Simulation summary

BeCo2 (#139) was studied in r2SCAN, where its volume equals 9.4 Å³ per atom.

Within PBEsol+DMFT at 600 K with a fixed double counting, paramagnetic, CrTiGe (#189) (double counting: fixed, kelvin: 600) is found to have a paramagnet's gap by DMFT of 0.0 eV, a mass enhancement by DMFT of 2.00, an electronic heat capacity coefficient γ by DMFT, per formula unit of 26.4 mJ/(mol K²), a paramagnet's largest lasting local moment along one axis by DMFT of 1.10 μB and a largest instantaneous local moment along one axis by DMFT of 2.28 μB.

Within r2SCAN, Ni3Sn-type Ni3Zr is found to have a density of 8.65 g/cm³, an energy above competing phases of -32 meV/atom, a cohesive energy of 5.35 eV/atom and a states at Fermi level of 0.33 per eV per atom. When it is measured, the density is 8.3 g/cm³.

TcMo3O12 (#1) was studied in r²SCAN+U, where its net moment equals 0.00 μB per atom.

Within r2SCAN, Ti7MgO12 (#15) is found to have an energy of formation of -3.14 eV per atom.

Within r2SCAN, Sn2Si (C2221) is found to have an energy of formation of 0.15 eV per atom.

Within r2SCAN, SnHfSrS5 (#12) is found to have a volume of 23.3 Å³ per atom.

NiCdMg3Ca2S7 (#160) was studied in HSE06, where its calculated least direct gap equals 2.71 eV.

LiBa2Ge3 (P6/mmm) (start: HSE06) was studied in G0W0 from HSE06 with spin-orbit coupling, where its margin of the class by G0W0 equals 0.09 eV.

Within PBEsol, InBa (#63) is found to have a density of 5.49 g/cm³, an energy above competing phases of 58 meV/atom and a states at Fermi level of 0.76 per eV per atom.

Within r2SCAN, ZrNH (#62) is found to have a volume of 9.2 Å³ per atom.

Within r²SCAN+rVV10, BiSb2S5 (C2/m) is found to have an energy of formation of -0.28 eV per atom.